cubic double perovskite MoCaBa2O6
functional: HSE06
net magnetic moment μ: 0.00 Bohr magnetons per atom

BaZn2Sn2 (space group I4/mmm)
functional: r2SCAN
net magnetic moment μ: 0.00 Bohr magnetons per atom

Al5Ag2Sr (space group Immm)
functional: r2SCAN
net magnetic moment μ: 0.00 Bohr magnetons per atom

Ruddlesden–Popper Ti3Sr4O10
functional: r2SCAN+rVV10
net magnetic moment μ: 0.00 Bohr magnetons per atom

Sb3TeSe6 (space group P21/m)
functional: r2SCAN+rVV10
net magnetic moment μ: 0.00 Bohr magnetons per atom

La2C2Te (space group C2/c)
functional: r2SCAN+rVV10
net magnetic moment μ: 0.00 Bohr magnetons per atom

Li3BaIn9 (space group C2/m)
functional: r2SCAN
net magnetic moment μ: 0.00 Bohr magnetons per atom

TlGe3SbTe5 (space group R3m)
functional: HSE06
net magnetic moment μ: 0.00 Bohr magnetons per atom

Pd5Gd3 (space group Cmcm)
functional: r2SCAN
remark: the magnetic order is undecided
net magnetic moment μ: 0.91 Bohr magnetons per atom

IrCo2 (space group Cmcm)
functional: r2SCAN
net magnetic moment μ: 1.50 Bohr magnetons per atom

Mg4Ni (space group I4/m)
functional: r2SCAN
net magnetic moment μ: 0.00 Bohr magnetons per atom

CaGe4O9 (space group C2)
functional: r2SCAN
net magnetic moment μ: 0.00 Bohr magnetons per atom

Mn13Cu11O32 (space group C2/m)
functional: r2SCAN+U
net magnetic moment μ: 0.68 Bohr magnetons per atom

GaBF4 (space group I-42m)
functional: r2SCAN
net magnetic moment μ: 0.00 Bohr magnetons per atom

Y2CaGe4O12 (space group Cmme)
functional: r2SCAN
net magnetic moment μ: 0.00 Bohr magnetons per atom

AlFeNb6 (space group Pm-3)
functional: r2SCAN
net magnetic moment μ: 0.00 Bohr magnetons per atom

Sn2Sc6O (space group Fm-3m)
functional: r2SCAN
net magnetic moment μ: 0.50 Bohr magnetons per atom

MoTaCa2O6 (space group P21/m)
functional: HSE06
net magnetic moment μ: 0.00 Bohr magnetons per atom

Cu2C3S3 (space group P-1)
functional: r2SCAN
net magnetic moment μ: 0.00 Bohr magnetons per atom

CrGa15Cu16Se24S8 (space group P1)
functional: r2SCAN
remark: the magnetic order is undecided
net magnetic moment μ: 0.05 Bohr magnetons per atom

Heusler InNi2Mg
functional: PBEsol
net magnetic moment μ: 0.00 Bohr magnetons per atom

AgDy2O4 (space group Cmce)
functional: r2SCAN+rVV10
remark: 4f moments left out
net magnetic moment μ: 0.00 Bohr magnetons per atom

BaSCNCl (space group P21/m)
functional: r2SCAN
net magnetic moment μ: 0.00 Bohr magnetons per atom

Mo4Pr2O15 (space group P-1)
functional: HSE06
remark: 4f moments left out
net magnetic moment μ: 0.00 Bohr magnetons per atom